Calculated properties

TlGaAl2Sb4 (space group #115) by DFT-r2SCAN → average volume per atom 31.1 A^3/atom